First-principles data

Formula  Space group  System  Functional  Surface energy per unit area [J/m2]
MgAl  R-3m  (10-10) surface, 3.5 Å film  SevenNet-0 (machine-learned potential)  0.8
Zn3SeTe2  Imm2  (100) surface, 4.2 Å film  PBEsol  0.3